MoSe3TeTi (space group P3m1, No. 156), As substitutional on Se (site 2 of 3), 1 in 12 by vdW-DF3-opt2 → substitution energy E_sub 1.26 eV